formula	space group	system	theory	mean distance to the nearest neighbour [Å]	distance between the film's outermost nuclei [Å]	shortest distance between two atoms [Å]
(100) HfZrN surface	Pmn2$_{1}$, #31	8.2 Å thick layer	GGA-PBE	2.167	6.385	2.068